Computed values

Task: estimate the DFT-PBEsol result for Ti2AlO (space group P6_3/mmc).
Answer: stiffness matrix element C33 285.6 GPa, stiffness matrix element C44 109.5 GPa, Poisson's ratio from the Hill-averaged bulk and shear moduli 0.258, isotropic aggregate V_P 7.997 km s⁻¹, v_t (polycrystal) 4.569 km s⁻¹ and elastic-constant Debye temperature T_D 648.8 K

Task: estimate the HISS+SOC result for Ba2Lu2O5 (space group P4/mmm).
Answer: stiffness matrix element C33 143.2 GPa, stiffness matrix element C44 42.99 GPa and Poisson's ratio from the Hill-averaged bulk and shear moduli 0.380

Task: estimate the DFT-PBEsol result for Sc2Rh4ZnAl (space group P4/mmm).
Answer: stiffness matrix element C33 279.0 GPa, stiffness matrix element C44 84.39 GPa, Poisson's ratio from the Hill-averaged bulk and shear moduli 0.300, isotropic aggregate V_P 5.798 km s⁻¹, v_t (polycrystal) 3.096 km s⁻¹ and elastic-constant Debye temperature T_D 421.9 K

Task: estimate the DFT-PBEsol result for MnAl6Si2 (space group P-62m).
Answer: stiffness matrix element C33 129.2 GPa, stiffness matrix element C44 64.81 GPa, Poisson's ratio from the Hill-averaged bulk and shear moduli 0.260, isotropic aggregate V_P 7.401 km s⁻¹, v_t (polycrystal) 4.214 km s⁻¹ and elastic-constant Debye temperature T_D 563.8 K

Task: estimate the optB88-vdW result for CdI2-type SiS2.
Answer: stiffness matrix element C33 40.27 GPa, stiffness matrix element C44 11.55 GPa and Poisson's ratio from the Hill-averaged bulk and shear moduli 0.225

Task: estimate the DFT-r2SCAN result for Pd5Ag2S (space group I4mm).
Answer: stiffness matrix element C33 218.8 GPa, stiffness matrix element C44 28.23 GPa and Poisson's ratio from the Hill-averaged bulk and shear moduli 0.382

Task: estimate the DFT-PBEsol result for Ca3Cu2Be2P4 (space group P-3m1).
Answer: stiffness matrix element C33 121.2 GPa, stiffness matrix element C44 46.82 GPa, Poisson's ratio from the Hill-averaged bulk and shear moduli 0.238, isotropic aggregate V_P 6.689 km s⁻¹, v_t (polycrystal) 3.921 km s⁻¹ and elastic-constant Debye temperature T_D 501.7 K

Q: What does DFT-r2SCAN give for Pt8Zr (space group I4/mmm)?
A: The stiffness matrix element C33 is 334.6 GPa, the stiffness matrix element C44 is 107.7 GPa, the Poisson's ratio from the Hill-averaged bulk and shear moduli is 0.349, the isotropic aggregate V_P is 4.353 km s⁻¹, the v_t (polycrystal) is 2.098 km s⁻¹ and the elastic-constant Debye temperature T_D is 280.2 K.